Simulation summary

r2SCAN+rVV10 predicts that F7GeTa (space group P2_1/m) has a 2p orbital population per F atom (occupied states) of 5.5 and a mean energy of the filled fluorine 2p states measured from the valence band edge of -3.33 eV.

DFT (r2SCAN) predicts that GePt4Sr2Zn3 (space group P-4m2) has a 5d orbital population per Pt atom (occupied states) of 9.3, an E_F-referenced center of mass of the occupied Pt 5d partial DOS of -3.26 eV, a 3d orbital population per Zn atom (occupied states) of 10, an E_F-referenced center of mass of the occupied Zn 3d partial DOS of -7.26 eV, a 4s orbital population per Ge atom (occupied states) of 1.6 and an E_F-referenced center of mass of the occupied Ge 4s partial DOS of -8.89 eV.

DFT (r2SCAN) predicts that MgTiPtZn (space group F-43m) has a 3d orbital population per Ti atom (occupied states) of 3.3, a mean energy of the filled titanium 3d states measured from the valence band edge of -1.47 eV, a 5d orbital population per Pt atom (occupied states) of 9.0, a mean energy of the filled platinum 5d states measured from the valence band edge of -3.65 eV, a 3d orbital population per Zn atom (occupied states) of 10 and a mean energy of the filled zinc 3d states measured from the valence band edge of -7.04 eV.

DFT (r2SCAN) gives EuSn2Zn2 (space group P2_1/m) a 5s orbital population per Sn atom (occupied states) of 1.5, an E_F-referenced center of mass of the occupied Sn 5s partial DOS of -7.75 eV, a 5p orbital population per Sn atom (occupied states) of 3.3 and an E_F-referenced center of mass of the occupied Sn 5p partial DOS of -3.10 eV.